DFT results

| Formula | Symmetry | System | Functional | Remark | D(E) averaged from about 0.4 eV below to about 0.4 eV above EF [states/eV per atom] |
|---|---|---|---|---|---|
| intermetallic PtIr2Au3 | P4mm, no. 99 | - | PBE | - | 0.661 |
| ordered Sn0.375Si0.625 | R3m, no. 160 | - | PBE | - | 0.055 |
| Ag3Cd | P63/mmc | neutral Ag-on-Cd antisite, 24-atom cell | LDA | doubtful | 0.327 |
| zirconium carbide (Zr3C2) | R3m, no. 160 | Si replacing C (site 1 of 2), doped with 7.14% silicon | PBEsol | doubtful: the average over energy may be far from the value at the Fermi level itself, and can even change the other way | 0.449 |
| TiNbCN | P4/mmm | neutral N vacancy, 32-atom cell | rev-vdW-DF2 | - | 0.407 |
| ordered HfS0.5SeTe0.5 | P3m1, no. 156 | - | RPBE | doubtful | 0.156 |
| Chevrel-phase lanthanum molybdenum sulfide | - | neutral native S interstitial, 30-atom supercell | PBE | doubtful | 0.275 |
| ordered W0.5Mo0.5N | Pmm2, no. 25 | - | r2SCAN | - | 0.529 |